DFT results

With r2SCAN+rVV10, we obtain for orthorhombic Y₇AuSe₅ in Cmcm a heat of formation of -1.7 eV per atom. Calculations on orthorhombic YbYS₃ in Cmcm with r2SCAN meta-GGA yield a heat of formation of -2.2 eV per atom. Calculations on ScPd14Cu in P4/mmm with r2SCAN meta-GGA yield a heat of formation of -0.2 eV per atom. Calculations on tetragonal CaPt₃As in P4/nmm with r2SCAN meta-GGA yield a heat of formation of -0.8 eV per atom. With r2SCAN meta-GGA, we obtain for monoclinic SrCaRu₂Si₄ in Pm a heat of formation of -0.7 eV per atom. With r2SCAN+rVV10, we obtain for C5H6ClN3O3 in P21/c a heat of formation of -0.2 eV per atom. Calculations on Sc6Cu2Au in Immm with r2SCAN meta-GGA yield a heat of formation of -0.3 eV per atom. Calculations on Sr2IrB10 in Pbam with r2SCAN meta-GGA yield a heat of formation of -0.5 eV per atom. With r2SCAN meta-GGA, we obtain for orthorhombic TiV₂Mo₂ in Cmcm a heat of formation of -0.1 eV per atom. Calculations on YMnInTe3 in Cmcm with r2SCAN+rVV10 yield a heat of formation of -0.9 eV per atom. Calculations on monoclinic Mo₄Rh₃Ir₂ in C2/m with r2SCAN meta-GGA yield a heat of formation of -0.2 eV per atom. Calculations on Ta6Nb2Au in C2/m with r2SCAN meta-GGA yield a heat of formation of 0.0 eV per atom. With r2SCAN meta-GGA, we obtain for tetragonal CaSc₂Mg₃ in P4/mmm a heat of formation of 0.0 eV per atom. Calculations on FrPuSbO6 in Imma with r2SCAN+U yield a heat of formation of -2.2 eV per atom. Calculations on monoclinic AgBiSnS₃ in P2₁/m with r2SCAN+rVV10 yield a heat of formation of -0.3 eV per atom. Calculations on orthorhombic ScHfAg in Cmcm with r2SCAN meta-GGA yield a heat of formation of -0.1 eV per atom.